DFT results

When the gas-phase reaction LaCp2H → LaCp2 + H is calculated with CCSD(T)//PBE0-D3(BJ) (remark: not checked against measurements; a large T1 diagnostic), the reaction enthalpy for bond cleavage at 298 K is 296.5 kJ/mol.
When the reaction C5HF6O2* + H2O → Hhfac + OH* at a full inhibitor layer of hexafluoroacetylacetone (enol) (bound by Hhfac → C5HO2F6* + ½ H2; 2.7 per nm²) on bare Cu(111) (1.48 nm² cell, gas at 10 Pa) is calculated with transition-state theory on r2SCAN+rVV10 (remark: this method missed its lab check on layers' densities and losses), the activation energy from the local Arrhenius slope for gaseous product desorption at 250 °C is 0.68 eV, the log10 of the attempt frequency for desorption of the volatile product in s⁻¹ at 250 °C is 19.6, the lg(k_des/s⁻¹) for gaseous product desorption, T = 250 °C is 13.0 and the log10 of the reaction probability at 250 °C is -6.3.
We ran rev-vdW-DF2//r2SCAN+rVV10 on tetrakis(ethylmethylamido)hafnium adsorbed on a full inhibitor layer of butanethiol (bound by BuSH → C4H9* + S* + ½ H2; 2.7 per nm²), less one molecule per cell, on bare W(110) (1.48 nm² cell) (remark: not checked against measurements) and found that its energy change on adsorption of the intact molecule (negative if bound) is -1.06 eV.
When decomposition of adsorbed CHCC to adsorbed CH and adsorbed C2 on Co/Si-terminated CoSi2(110) is calculated with rev-vdW-DF2, the TS bond distance of the cleaving C–C bond is 2.26 Å, the transition-state imaginary-mode wavenumber with immobile slab atoms, sign dropped is 340 cm⁻¹, the q_Bader(ads) at the TS is -3.04 e and the ZPE correction to the forward barrier is -0.07 eV.
We ran rev-vdW-DF2//r2SCAN+rVV10 on the etch step (*N)2(*NH)Si(NH2) + HI(g) → (*N)2(*NH)SiI + NH3(g) (HI replacing NH2) on (0001) surface of β-Si3N4 with 6.0 NH2 nm⁻² and 6.0 NH nm⁻² (1.50 nm² slab cell) (remark: r2SCAN+rVV10 missed its lab check on barriers; a higher saddle may lie on the way; the saddle covers only a later part of the step; the saddle covers only part of the step; the saddle may be that of another motion) and found that its transition-state energy relative to the adsorbed products is 1.22 eV.
When a free-standing 4.98 nm thick (111) film of Pt (space group Fm-3m) (22 atomic layers) is calculated with RPBE on rescaled PBEsol geometries (remark: this method missed its lab check on elements' work functions), the work function is 5.56 eV.
We ran rev-vdW-DF2 on SiHCl3 adsorbed on Mo(110) (remark: some starts fell apart, so it may be short-lived) and found that its minimum adsorbate–surface Cl–Mo distance is 2.75 Å, its r_max(Cl–Si), adsorbate-internal bonds is 2.07 Å and its Si-H bond length of the adsorbed species is 1.48 Å.
We ran r2SCAN+rVV10 on P42/nmc tetragonal Hf0.5Zr0.5O2:(V,N), V on 6.25% of cation sites, N on 3.12% of anion sites (zero stress, one Hf15Zr15V2O62N2 special quasirandom structure (SQS)) and found that its average AIM (Bader) charge of V is 2.22 e, its average AIM (Bader) charge of Hf is 2.73 e, its average AIM (Bader) charge of Zr is 2.69 e, its average AIM (Bader) charge of O is -1.34 e and its average AIM (Bader) charge of N is -1.33 e.